First-principles data

Q: What does r2SCAN + transition-state theory with r2SCAN vibrations give for Os_Al–V_Al defect complex in tetragonal Os₂Al₃ (I4/mmm, tetragonal) (remark: this method missed its lab check on diffusion in compounds; its lowest form is Os vacancy plus 2 × Os on Al's site; uses lower magnetic states in which it wasn't relaxed)?
A: The log10 of the basal-plane defect diffusion coefficient in cm²/s at 300 °C is -16.2.